Calculated properties

Within DFT-r2SCAN, PrFeGe₃ (No. 107) is found to have a worst-axis resistivity scaling figure of merit ρ_0 × λ of 28.1 ×10⁻¹⁶ Ω m² and a charge-current spin polarization P_j of 55 %.
Within DFT-r2SCAN, Li₆IrO₆ (No. 148) is found to have an electron mass m* in the basal (ab) plane of 7.1 m0 and an electron effective mass along the c axis of 4.2 m0.
Within r²SCAN+U, NaFe₃(PO₄)₃ (No. 15) is found to have a second-order elastic constant C46 of 2.8 GPa.
Sr₂PdCu₄Ga₃ (No. 115) was studied in DFT-r2SCAN, where its C_abs/V of a small sphere in water (400–700 nm) equals 28 μm²/μm³ and its C_abs/V of a small sphere in water (700–1350 nm) equals 4.3 μm²/μm³.
Zr4MnBi2 (I4/mcm) was studied in DFT-r2SCAN, where its average Zr Bader charge equals 1.08 e, its average Mn Bader charge equals -1.63 e and its average Bi Bader charge equals -1.33 e.
K₂Mg(CO₃)₂ (potassium magnesium carbonate) (No. 166) was studied in DFT-r2SCAN, where its V_zz at the K nucleus equals 2.11 ×10²¹ V/m², its EFG asymmetry (K) equals 0.00, its K quadrupolar coupling constant C_Q (absolute value) equals 3.08 MHz, its position of the highest-frequency peak in the potassium NQR spectrum equals 1.54 MHz, its V_zz at the Mg nucleus equals 0.55 ×10²¹ V/m² and its EFG asymmetry (Mg) equals 0.01.
Ta₂NbTe₆ (No. 12) was studied in r²SCAN+rVV10, where its formation energy from the elements equals -0.47 eV atom⁻¹.
Within DFT-r2SCAN, ScTiGa2 (P4/mmm) (remark: metallic, and in good metals electrons carry most of the heat) is found to have a bulk-to-shear modulus ratio of 1.69, a longitudinal acoustic velocity of 5.65 km/s, a v_t of 3.25 km/s, an average acoustic velocity of 3.61 km/s, a Θ_D of 419 K and a minimum lattice thermal conductivity of 1.0 W/(m·K).